Computed values

compound  case  functional  remark  result
rhombohedral perovskite LaAlO₃  V_Al-V_O pair, in its lowest form at each charge  hybrid DFT (HSE06)  rough, as the host's stress is far from linear; it may have changed its form; not checked against measurements  formation energy at -2% (001) biaxial strain relative to the unstrained crystal, charge state -3, Fermi level at the valence band maximum 98 meV
4H-SiC  S_Si, in its lowest form at each charge  hybrid DFT (HSE06)  it may have changed its form; not checked against measurements  strain-induced shift in formation energy under -2% in-plane biaxial strain on (001), charge state q = 0 232 meV